Calculated properties

1. orthorhombic Rb2TeSe2 in Cmc21, (110) face, 19.0 Å thin film: N12-SX E_vac − E_CBM 2.44 eV
2. triclinic BaVSn2F8 in P-1, (010) face, 11.0 Å thin film: DFT-HSE06 E_vac − E_VBM 4.20 eV
3. monoclinic Au3In2Bi2 in C2/m, (001) face, 5.7 Å thin film: DFT-HSE06 density of states N(E) averaged over approximately E_F ± 0.2 eV 0.253 states/eV per atom
4. monoclinic NbW3CoNi3Ge4 in Pm: DFT-HSE06 volume 13.4 A^3/atom
5. monoclinic La4RuSn in C2/c, calcium dopant on a lanthanum site (Ca_La) (next to 8 La, 2 Ru and 2 Sn), 1/16 substitution: DFT-r2SCAN (remark: doubtful: the cells may differ in a second way, such as a distortion that only some of them made, so their differences needn't come from the stated change) unit-cell parameter a 9.092 Å, lattice parameter b 14.48 Å, unit-cell edge length c 6.395 Å, change in average atomic volume -0.044 %
6. monoclinic LaBiO4 in C2/c, (001) face, 6.2 Å thin film: HSE12 E_vac − E_CBM 4.00 eV
7. hexagonal K2ThF6 in P-62m, barium dopant on a potassium site (Ba_K), 1/12 substitution: DFT-r2SCAN unit-cell parameter a 6.582 Å, unit-cell edge length c 3.834 Å, mean dopant–neighbour distance over the 9 closest atoms 2.704 Å, change in average atomic volume 1.058 %
8. MnGaIn in Amm2: DFT-r2SCAN (remark: doubtful) volume 19.7 A^3/atom
9. InAl2N3 in Cc, (010) surface, 9.7 Å film: r2SCAN+D3(BJ) E_vac − E_CBM 3.56 eV
10. orthorhombic Ta3Mo in Pmma, (001) face, 9.2 Å thin film: DFT-HSE06 density of states N(E) averaged over approximately E_F ± 0.2 eV 0.781 states/eV per atom
11. K2VFCl4 in P4/mmm, Hf substituting for V, 1 in 4: DFT-PBEsol density of states N(E) averaged over approximately E_F ± 0.4 eV 0.280 states/eV per atom, spin polarization near the Fermi level 99.99 %, net magnetic moment of the simulation cell (spin only) 7 μB, highest spin magnetic moment among all atomic sites 1.815 μB
12. Fe3PtNi4 in R-3m, neutral Pt-on-Fe antisite, 32-atom cell: DFT-r2SCAN average nearest-neighbor outward relaxation at the defect site 0.039 Å, maximum atomic displacement in the host lattice 0.063 Å
13. Ti2Pt3Se10 in C2/m: HSE06+D3(BJ) (remark: doubtful: it includes the strain energy of another functional's geometry) ΔH_f -0.75 eV per atom
14. tetragonal VCo3Si5 in I-4m2, palladium dopant on a cobalt site (Pd_Co) (next to 8 Si), 1/12 substitution: AM05 (remark: doubtful: it includes the strain energy of another functional's geometry) ΔE_sub 0.46 eV
15. rhombohedral CoNi3Cu4 in R3m: EAM (force field) G_Hill 69.50 GPa, Young's modulus (Voigt–Reuss–Hill average) 179.1 GPa, c11 261.5 GPa, c12 96.30 GPa, c13 71.39 GPa, c33 270.0 GPa
16. orthorhombic Ca6Zn5Sn in Immm, (100) face, 7.7 Å thin film: OFR2 density of states N(E) averaged over approximately E_F ± 0.2 eV 0.744 states/eV per atom